Simulation summary

An In atom (with a share of the trapped electrons; neighbours O at 2.16, 2.21, 2.21 and 2.35 Å; nearest metal In at 3.00 Å; 1.96 Å from the defect) at an O vacancy (charge 0; the missing O was bonded to 4 In; nearest metals In at 1.7 Å, In at 2.0 Å, In at 2.5 Å, In at 2.9 Å and Zn at 3.7 Å) in amorphous In-Ga-Zn oxide (In:Ga:Zn = 10:1:1) was studied in LAK on r²SCAN geometries (remark: such values missed their lab check, which had only other elements; a learned potential made the glass; the sign means little, as η is near 1), where its quadrupole coupling C_Q of ¹¹⁵In equals -276 MHz and its field-gradient asymmetry η equals 0.95. Within LAK on r²SCAN geometries, an In atom (bonded to 6 O; 3.08 Å from the defect) at an O vacancy holding two H (charge 0; as two H on metals; the missing O was bonded to 4 In; nearest metals In at 2.0 Å, In at 2.2 Å, In at 2.3 Å, In at 2.4 Å and In at 3.3 Å) in am-In2O3 (remark: such values missed their lab check, which had only other elements; a learned potential made the glass) is found to have a quadrupole coupling C_Q of ¹¹⁵In of -122 MHz. An In atom (bonded to 6 O; 4.00 Å from the defect) at an O vacancy holding one H (charge -1; as H on metal; the missing O was bonded to 2 In, 1 Ga and 1 Zn; nearest metals Zn at 2.0 Å, Ga at 2.1 Å, In at 2.3 Å, In at 2.5 Å and In at 3.2 Å) in amorphous 3:1:1 indium-gallium-zinc oxide was studied in HSE06 on r²SCAN geometries (remark: such values missed their lab check, which had only other elements; a learned potential made the glass; it may ionize in a larger cell; metals trap two of the electrons, and in HSE06 such forms are almost never as stable as charge +1; the sign means little, as η is near 1), where its quadrupole coupling C_Q of ¹¹⁵In equals -292 MHz. An In atom (bonded to 6 O; 3.85 Å from the defect) at an O vacancy with one H 2.6 Å away (charge -1; as H on metal; the missing O was bonded to 3 In and 1 Ga; the metals nearest to the vacant site are In at 1.7 Å, Ga at 2.2 Å, In at 2.2 Å, Ga at 2.5 Å and Ga at 3.5 Å) in amorphous In-Ga oxide (In:Ga = 2:1) was studied in r²SCAN (remark: such values missed their lab check, which had only other elements; a learned potential made the glass; metals trap two of the electrons, and in HSE06 such forms are almost never as stable as charge +1), where its quadrupole coupling C_Q of ¹¹⁵In equals 120 MHz and its field-gradient asymmetry η equals 0.29. Within LAK on r²SCAN geometries, an In atom (bonded to 6 O; 3.46 Å from the defect) at an O vacancy with one H 2.3 Å away (charge -1; as H on metal; the missing O was bonded to 1 In and 2 Zn; the metals nearest to the vacant site are Zn at 1.5 Å, Zn at 1.6 Å, In at 1.8 Å, In at 3.0 Å and In at 3.7 Å) in amorphous ternary oxide containing indium and zinc in a mole ratio of 5 to 1 (remark: such values missed their lab check, which had only other elements; a learned potential made the glass; it may ionize in a larger cell; metals trap two of the electrons, and in HSE06 such forms are almost never as stable as charge +1) is found to have a quadrupole coupling C_Q of ¹¹⁵In of -272 MHz. An In atom (bonded to 5 O and 1 H; to 5 O without the defect; 1.88 Å from the defect) at an O vacancy holding one H (charge -1; as H on metal; the missing O was bonded to 1 In and 2 Ga; nearest metals In at 1.9 Å, Ga at 2.0 Å, Ga at 2.8 Å, Ga at 3.5 Å and Ga at 3.6 Å) in amorphous ternary oxide containing indium and gallium in a mole ratio of 1 to 5 was studied in r²SCAN (remark: such values missed their lab check, which had only other elements; a learned potential made the glass; it may ionize in a larger cell; metals trap two of the electrons, and in HSE06 such forms are almost never as stable as charge +1), where its quadrupole coupling C_Q of ¹¹⁵In equals 259 MHz and its field-gradient asymmetry η equals 0.53. Within r²SCAN, an In atom (bonded to 6 O at 2.05 to 2.40 Å) in amorphous 3:2:1 indium-gallium-zinc oxide (pristine, quenched model 4) (remark: such values missed their lab check, which had only other elements; a learned potential made the glass) is found to have a quadrupole coupling C_Q of ¹¹⁵In of -236 MHz and a field-gradient asymmetry η of 0.70. Within HSE06 on r²SCAN geometries, an In atom (bonded to 4 O; to 5 O without the defect; 2.31 Å from the defect) at an O vacancy (charge +2; the missing O was bonded to 3 In and 1 Zn; nearest metals In at 2.3 Å, In at 2.3 Å, In at 2.6 Å, Zn at 2.7 Å and In at 3.3 Å) in amorphous ternary oxide containing indium and zinc in a mole ratio of 2 to 1 (remark: such values missed their lab check, which had only other elements; a learned potential made the glass; includes a lasting rearrangement of the glass) is found to have a quadrupole coupling C_Q of ¹¹⁵In of 231 MHz. Within LAK on r²SCAN geometries, an In atom (bonded to 5 O; 2.60 Å from the defect) at interstitial H (charge +1; as a hydroxyl; nearest metals In at 2.6 Å, Zn at 2.6 Å, In at 2.6 Å, In at 2.7 Å and In at 3.2 Å) in amorphous ternary oxide containing indium and zinc in a mole ratio of 1 to 1 (remark: such values missed their lab check, which had only other elements; a learned potential made the glass) is found to have a quadrupole coupling C_Q of ¹¹⁵In of -347 MHz. An In atom (bonded to 5 O at 2.05 to 2.41 Å) in amorphous In-Ga-Zn oxide (In:Ga:Zn = 2:3:1) (defect-free, quenched sample 5) was studied in HSE06 on r²SCAN geometries (remark: such values missed their lab check, which had only other elements; a learned potential made the glass), where its quadrupole coupling C_Q of ¹¹⁵In equals -216 MHz. An In atom (bonded to 5 O; 3.73 Å from the defect) at an O vacancy holding one H (charge -1; as H on metal; the missing O was bonded to 3 In and 1 Zn; nearest metals Zn at 2.1 Å, In at 2.3 Å, In at 2.5 Å, In at 2.5 Å and In at 2.8 Å) in amorphous InGaZnO4 of low density (5.53 g/cm³) was studied in r²SCAN (remark: such values missed their lab check, which had only other elements; a learned potential made the glass; it may ionize in a larger cell; metals trap two of the electrons, and in HSE06 such forms are almost never as stable as charge +1), where its quadrupole coupling C_Q of ¹¹⁵In equals 115 MHz and its field-gradient asymmetry η equals 0.50. An In atom (with a share of the trapped electrons; neighbours O at 2.14, 2.16, 2.27 and 2.35 Å; nearest metal Zn at 2.67 Å; 1.74 Å from the defect) at an O vacancy (charge 0; the missing O was bonded to 2 In and 1 Zn; nearest metals Zn at 1.6 Å, In at 1.7 Å, In at 1.8 Å, In at 3.3 Å and Zn at 3.6 Å) in amorphous ternary oxide containing indium and zinc in a mole ratio of 1 to 2 was studied in LAK on r²SCAN geometries (remark: such values missed their lab check, which had only other elements; a learned potential made the glass), where its quadrupole coupling C_Q of ¹¹⁵In equals -203 MHz and its field-gradient asymmetry η equals 0.27.